Computed values

crystal	space group	functional	magneto-crystalline anisotropy energy density K_MCA [MJ/m³]	magnetocrystalline anisotropy energy [meV per magnetic atom]	spin contribution to the magnetization [T]
Ti3VTe8	R-3m	r²SCAN + SOC	-0.33	-0.70	0.06